According to PBE, Rb2CrF6 (space group Fm-3m) has a net spin moment of 0.22 μB/atom.